Simulation summary

PbSn2Te3(1 0 0) slab in #71, 11.2 Å film by HSEsol+SOC (remark: doubtful) => calculated bandgap energy 0.00 eV
LuH2O2Cl in #11 by PBEsol => calculated bandgap energy 4.66 eV
melilite-type Sr2ZnGe2OS6 by HSE06 => calculated bandgap energy 3.61 eV [measured: band gap = 3.0 eV (tetragonal)]
AlB2-type BaGa2 by HISS+SOC => calculated bandgap energy 0.00 eV
CaRhPtGa2(1 0 0) slab in #129, 4.2 Å film by HSE06 => calculated bandgap energy 0.00 eV
TaSn2S6 in #12, freestanding sheet, 1 layer by HSE06+D3(BJ) => calculated bandgap energy 0.00 eV
Y5Te, (110) film, about 13 Å thick, with Lu for the outermost Y by v2-sregTM => calculated bandgap energy 0.00 eV
BaPt2Sb2(1 1 0) slab in #12, 4.8 Å film by HSE03 => calculated bandgap energy 0.00 eV [measured: bulk BaPt2Sb2 (monoclinic variant of CaBe2Ge2 type, C2/m): band gap = 0 eV (a metal, no gap)]
ScNi2B2C(1 0 0) slab in #139, 6.7 Å film by r2SCAN => calculated bandgap energy 0.00 eV [measured: bulk ScNi2B2C (I4/mmm): band gap = 0 eV (a metal, no gap)]
ordered Cd0.5Hg0.5Se(0 1 0) slab in #8, 8.7 Å film by HSE06 => calculated bandgap energy 1.65 eV
Pt8PdAl2(0 0 1) slab in #12, 17.8 Å film by PBEsol => calculated bandgap energy 0.00 eV
Ti2TaRh3 in P4/mmm, (110) surface, 4.1 Å film by PBEsol => calculated bandgap energy 0.00 eV
Nb8Co(1 0 0) slab in #139, 14.4 Å film by HISS => calculated bandgap energy 0.00 eV
Sc4Pt2CuZn, (11-20) slab, about 9 Å thick ({110} on the underlying cubic axes), with Fe for the outermost Cu by HSE06 => calculated bandgap energy 0.00 eV
Sr2Zr3O8(1 1 0) slab in #12, 5.6 Å film by HSE06 => calculated bandgap energy 4.89 eV
TaTi3P4 in #5 by PBEsol => calculated bandgap energy 0.00 eV
CsAlH2 in #63 by N12-SX => calculated bandgap energy 1.49 eV
FeCo5Ni6 in #71 by PBEsol => calculated bandgap energy 0.00 eV
CaMnFeGe2(1 0 0) slab in #119, 5.8 Å film by HSE06 => calculated bandgap energy 0.00 eV
Fe5Al4Si(1 1 0) slab in #123, 4.0 Å film by PBEsol+SOC => calculated bandgap energy 0.00 eV
LuAlH4F2 in #139 by DD-r2SCANH => calculated bandgap energy 5.55 eV
Ta2W3Si10(0 0 1) slab in #12, 10.2 Å film by r2SCAN => calculated bandgap energy 0.00 eV
Ti3Ni2(1 1 0) slab in #123, 4.2 Å film by PBEsol => calculated bandgap energy 0.00 eV
YMoN3(1 1 0) slab in #11, 6.0 Å film by HSE06 => calculated bandgap energy 2.65 eV